DFT results

Calculations on the reaction Ta((CH3)3CN)(HN(CH3)2)(N(CH3)2)2N* → Ta((CH3)3CN)(N(CH3)2)2N* + HN(CH3)2* on N-terminated ε-TaN(10-11) with optB88-vdW//rev-vdW-DF2 (remark: this method puts whole depositions too far uphill) yield a reaction energy (each species adsorbed separately) of -1.56 eV. Calculations on an O atom (bonded to 1 In and 2 Ga; 2.70 Å from the defect) at an O vacancy (charge 0; the missing O was bonded to 2 Ga and 1 Zn; nearest metals Ga at 1.3 Å, Zn at 1.9 Å, Ga at 2.7 Å, Zn at 2.8 Å and In at 3.4 Å) in amorphous In-Ga-Zn oxide (In:Ga:Zn = 2:1:2) with r2SCAN meta-GGA (remark: not checked against measurements; a learned potential made the glass; includes a lasting rearrangement of the glass; with the core hole its sign may differ) yield an initial-state O 1s binding-energy shift (relative to its element's mean in the defect-free film) of 0.26 eV and an initial-state O 1s binding-energy shift (relative to the same atom without the defect) of -0.28 eV. Calculations on initially bare rutile GeO2(110), after replacing 0.9 O per nm² by S (periodic surface cell, 1.07 nm² in area) with HSE06//r2SCAN+rVV10 (remark: sensitive to the slab's thickness) yield a highest occupied level of the slab's upper half (relative to vacuum) of -7.78 eV and a lowest unoccupied level of the slab's upper half (relative to vacuum) of -5.62 eV. Calculations on an In atom (with a share of the trapped electrons; neighbours O at 2.13, 2.14, 2.19 and 2.24 Å; nearest metal In at 2.78 Å; 2.05 Å from the defect) at an O vacancy (charge 0; the missing O was bonded to 3 In and 1 Ga; nearest metals In at 1.9 Å, In at 2.1 Å, In at 2.3 Å, Ga at 2.9 Å and Zn at 3.3 Å) in amorphous In-Ga-Zn-O (In:Ga:Zn = 3:1:2) with r2SCAN meta-GGA (remark: not checked against measurements; a learned potential made the glass; with the core hole its sign may differ) yield an initial-state In 1s binding-energy shift (relative to its element's mean in the defect-free film) of 0.31 eV and an initial-state In 1s binding-energy shift (relative to the same atom without the defect) of 0.06 eV. Calculations on the etch step (*Si)SiBr3 + Br(g) → *Si• + SiBr4(g) (Br• breaking the last Si-Si back bond; once the site has reacted with 2 HBr) on Si(100)-(2×1), with one H on each dimer atom (1.18 nm² cell) with transition-state theory on HSE06-D3(BJ)//r2SCAN+rVV10 (remark: this method missed its lab check on barriers; a barrierless path may exist; its electronic state is in doubt; semilocal DFT tends to lower or remove radicals' barriers; the path was followed in a higher electronic state; without the halogen atom's spin-orbit coupling) yield a log10 of the rate of crossing the barrier in s⁻¹ (from the gas at 1 Torr, per free site, 25 °C) of -4.1, a log10 of the rate of crossing the barrier in s⁻¹ (from the gas at 1 Torr, per free site, 250 °C) of -0.7 and a log10 of the rate of crossing the barrier in s⁻¹ (from the gas at 1 Torr, per free site, 600 °C) of 1.2. With r2SCAN + T-matrix and Boltzmann transport, we obtain for Ga_{Si} in β-Si₃N₄ (neutral spin-1/2 defects at 1×10²⁰ cm⁻³, direction-averaged) (remark: this method missed its lab check; leaves out scattering by the defect's spin or reorientation; may not be converged in the phonon mesh; this method makes the pure crystal's conductivity far too high; sensitive to a small gap between the defect's levels) a lattice thermal conductivity at 300 K (with only the defect's mass change) of 127 W/(m K) and a lattice thermal conductivity at 300 K (with only the defect's force-constant change) of 117 W/(m K). With rev-vdW-DF2//r2SCAN+rVV10, we obtain for the reaction H(g) → H(surface) on initially bare GaAs(110), after adsorbing 1.5 H per nm² (1.35 nm² cell) (remark: r2SCAN+rVV10 missed its lab check on metals) a mean reaction energy (from zero up to this coverage) of -2.43 eV. With r2SCAN on HSE06 geometries, we obtain for Fe_{La} in A-type La₂O₃ (charge +3, spin 2, about C1 symmetry, nucleus: O with 1 Fe at 1.73 Å and 3 La at 2.65 to 2.79 Å, 1.73 Å from the atom with the most spin) (remark: this charge is never the stable one; a lower, rearranged state exists; the sign means little, as η is near 1) a quadrupole coupling eQVzz/h of ¹⁷O of -1.75 MHz. Calculations on the gas-phase oxidative addition Ru(CO)3 + HF → RuHF(CO)3 with transition-state theory with Eckart tunneling on PW6B95-D3(BJ)//ωB97X-D3(BJ) (remark: the same calculation in ωB97M-V missed its lab check on rates; overstated, as the saddle lies below the reactants; may be far slower at low pressure) yield a log10 of the rate constant in cm³ molecule⁻¹ s⁻¹ (100 °C, high-pressure limit) of -12.5, a log10 of the rate constant in cm³ molecule⁻¹ s⁻¹ (200 °C, high-pressure limit) of -12.7, a log10 of the rate constant in cm³ molecule⁻¹ s⁻¹ (300 °C, high-pressure limit) of -12.7 and a log10 of the rate constant in cm³ molecule⁻¹ s⁻¹ (400 °C, high-pressure limit) of -12.7. With r2SCAN+rVV10, we obtain for a neutral Sn atom on Ga's site in clean GaN(000-1) surface with gallium adatoms in a (2×2) arrangement (slab model with a 1.05 nm² lateral cell) (remark: the polar slab has an unscreened field; the reference has a trapped carrier, so it depends on that one's depth) a mean length of the Sn atom's bonds to the host (in an adatom's place) of 2.24 Å, a mean length of the Sn atom's bonds to the host (in the second atomic layer) of 2.10 Å, a mean length of the Sn atom's bonds to the host (in the fourth atomic layer) of 2.05 Å and a mean length of the Sn atom's bonds to the host (in the sixth atomic layer) of 2.04 Å. With PBEsol (partly with r2SCAN force constants) + T-matrix and Boltzmann transport, we obtain for Pᵢ in β-SiC (charge state +1, free-carrier scattering neglected, defect concentration 1 × 10²⁰ cm⁻³) (remark: the same calculation in r2SCAN missed its lab check on dopants that give free carriers; the defect's scattering is probably a little low; may not be converged in the phonon mesh; from a small supercell, whose images affect the defect strongly) a lattice thermal conductivity at 300 K (free paths limited by boundaries to 20 nm) of 25.3 W/(m K), a lattice thermal conductivity at 300 K (free paths limited by boundaries to 100 nm) of 48.5 W/(m K) and a lattice thermal conductivity at 300 K (free paths limited by boundaries to 1000 nm) of 77.5 W/(m K). With RPBE//rev-vdW-DF2, we obtain for the SiH₃/WSi₂(112) adsorption system (tetragonal phase, Si-terminated, 14.5 Si/nm² preadsorbed) (slab area 1.24 × 10⁻¹⁴ cm² per cell) (remark: the same calculation in rev-vdW-DF2 missed its lab check on clean surfaces; the surface itself rearranges; the search may have missed a lower arrangement of the layer) a formation energy (against SiH4(g) and H2(g)) of -0.69 eV. Calculations on H₂* → 2 H* on PF₃-precovered Ir(111) (2.9 PF₃/nm²) (slab area 1.03 × 10⁻¹⁴ cm² per cell) with harmonic transition-state theory on rev-vdW-DF2 (remark: this method missed its lab check on clean surfaces' barriers; a stray imaginary mode, so a lower structure may lie near; the saddle is mainly another motion than the bond's breaking) yield a log10 of the forward rate constant in s⁻¹ (200 °C) of 10.7, a log10 of the forward rate constant in s⁻¹ (300 °C) of 10.9, a log10 of the forward rate constant in s⁻¹ (400 °C) of 11.1, a log10 of the backward rate constant in s⁻¹ (300 °C, per site at unit coverages) of 6.2 and a log10 of the reaction probability per collision from the gas (300 °C, if the layer doesn't block it) of -0.6. Calculations on an In atom (bonded to 5 O and 1 H; to 6 O without the defect; 1.92 Å from the defect) at an O vacancy holding one H (charge -1; as H on metal; the missing O was bonded to 2 In and 2 Zn; nearest metals Zn at 1.9 Å, In at 2.2 Å, In at 2.3 Å, Zn at 2.3 Å and Zn at 3.0 Å) in amorphous In-Ga-Zn-O (In:Ga:Zn = 3:1:1) with LAK on r2SCAN geometries (remark: such values missed their lab check, which had only other elements; a learned potential made the glass; it may ionize in a larger cell; metals trap two of the electrons, and in HSE06 such forms are almost never as stable as charge +1; the sign means little, as η is near 1) yield a quadrupole coupling C_Q of ¹¹⁵In of -133 MHz. With r2SCAN+rVV10, we obtain for (Li, Nb) co-doped layered hexagonal GaN with 16.7% Li and 16.7% Nb on the cation sites, layers held flat (0 GPa, Ga₃₂Li₈Nb₈N₄₈ quasirandom supercell, single configuration) (remark: the same calculation in HSE06 missed its lab check; a structure has almost no gap, so the k-mesh may be too coarse) a calculated band gap (counting any defect levels) of 0.0 eV. Calculations on V_O with added F near the a-Al₂O₃/a-SiO₂ interface (a-Al₂O₃ side of interface 1, d = 5.2 Å) with r2SCAN meta-GGA (remark: one site in one model; one charge is only metastable; the glass itself may hold the carrier; includes a wider rearrangement of the stack; the same calculation in HSE06 missed its lab check) yield a transition level above valence band of amorphous Al2O3 (+1/0) of 4.81 eV. With r2SCAN+rVV10, we obtain for (Zn, Zr) co-doped layered hexagonal AlN with 16.7% Zn and 16.7% Zr on the cation sites, layers held flat (Al₃₂Zn₈Zr₈N₄₈ SQS supercell, one configuration, coherent with wurtzite (0001) at +1% biaxial strain) an effective coordination number of N of 3.5 and a mean bond length of N of 1.903 Å. Calculations on the band of the rock of CH3 bonded to Al (mixed with the motion of the slab's own bonds; 3 modes per cell) at the reacting site after the step O-SiMe3* + AlMe3 → O-AlMe2* + SiMe4 (earlier: SiMe3(NMe2) binds at O-H and loses NMe2 as HNMe2) on α-cristobalite SiO2(101) with 4.9 single silanols per nm² (1.6 nm² cell) with DFT (PBEsol) (remark: not checked against measurements; the product may have lower forms; less sure, as it couples to atoms that were held; rough, from few k-points) yield an infrared intensity (per cell, summed over both in-plane directions) of 27 km/mol. Calculations on a ferroelectric Pca2_1 HfO₂(001) film sandwiched between N-terminated HfN(111) electrodes under short-circuit conditions (8 cation planes across the film, misfit taken up by straining the rock-salt HfN, abrupt single-domain approximation, P measured from cubic fluorite, planes indexed from the interface at the tail of P) with r2SCAN+rVV10 (remark: not checked against measurements; the electrode is strained by up to 5.8%; an electrode reconstructed) yield a density of states at the Fermi level in cation plane 7 of 0.00054 per eV per cation and a density of states at the Fermi level in cation plane 8 of 0.014 per eV per cation. Calculations on the band of the O-H stretch of hydrogen-bonded OH bonded to Ga and In (the lower in wavenumber of 2 such; one mode per cell) at the reacting site after the step O-H* + WF6 → O-WF5* + HF on a-InGaZnO₄ surface at a coverage of 6.9 OH/nm² (computational cell 1.2 nm² in area) with r2SCAN+rVV10 (remark: not checked against measurements; one small patch, and a learned potential made the glass; the product may have lower forms) yield an infrared intensity (per cell, field normal to the surface) of 14 km/mol. Calculations on an In atom (bonded to 5 O; 3.40 Å from the defect) at interstitial H (charge +1; as a hydroxyl; nearest metals Zn at 2.5 Å, In at 2.6 Å, In at 2.6 Å, In at 3.3 Å and Zn at 3.4 Å) in amorphous In-Ga-Zn-O (In:Ga:Zn = 4:1:1) with r2SCAN meta-GGA (remark: not checked against measurements; a learned potential made the glass; without the cell's charged background, about 0.2 eV higher per unit of positive charge; with the core hole its sign may differ) yield an initial-state In 1s binding-energy shift (relative to its element's mean in the defect-free film) of 0.43 eV and an initial-state In 1s binding-energy shift (relative to the same atom without the defect) of -0.02 eV. With transition-state theory on r2SCAN+rVV10, we obtain for a Ga adatom on Au(111) (remark: this method missed its lab check on barriers; only a scale, as the barrier is under 3 kT) a rate per path of hopping in the easiest direction (100 °C) of 1.1e+11 s⁻¹, a rate per path of hopping in the easiest direction (250 °C) of 2.4e+11 s⁻¹ and a rate per path of hopping in the easiest direction (400 °C) of 3.7e+11 s⁻¹. With RPBE//rev-vdW-DF2, we obtain for AlH(CH₃)₂ adsorbed at Al/Ni-terminated NiAl(110) with 2.4 nm⁻² of pre-adsorbed dmap (1.64 nm² cell, dmap: 1-dimethylamino-2-propoxide) (remark: the same calculation in rev-vdW-DF2 missed its lab check on clean surfaces; the layer rearranges into a higher form than its reference, and a lower one may exist; an adsorbed state may be short-lived; the layer has a lower arrangement that the search missed; the clean surface's cell may differ in width; it binds differently on the clean surface) a change in adsorption energy from the clean surface (positive if weaker) of 0.58 eV. Calculations on the Mn_{Ga}–Sc_{Ga} pair in wurtzite GaN (charge +2, spin 1, about Cs symmetry, nucleus: Ga with 4 N at 1.92 to 2.06 Å, 3.27 Å from the atom with the most spin, mean of 2 alike) with r2SCAN on HSE06 geometries yield a quadrupole coupling eQVzz/h of ⁶⁹Ga of 30.4 MHz and a net spin on the atom (in its Voronoi cell) of 0.008 electrons.